crystal & system & method & remark & isotropic ¹⁴N hfcc [MHz] & axial part b of the ¹⁴N hyperfine interaction (A∥ = a$_{iso}$ + 2b) [MHz] \\
\hline
2H-AlN & calcium-hydrogen pair (Ca$_{\mathrm{Al}}$–H$_{\mathrm{i}}$), charge -1, spin 1/2, about Cs symmetry, nucleus: N with 4 Al at 1.88 to 1.92 Å, 2.16 Å from the atom with the most spin & r²SCAN on HSE06 geometries & this charge is never the stable one; in a test radical the isotropic part was over 25% off the all-electron value & 10.9 & 2.80 \\